Calculated properties

Compound	Symmetry	Case	Theory	Remark	Electron work function [eV]
IrAu₂Zn₅ intermetallic	I4/mmm, No. 139	(1 0 0) face, 8.0 Å thick film	LDA	doubtful: the cells may differ in a second way, such as a distortion that only some of them made, so their differences needn't come from the stated change	3.84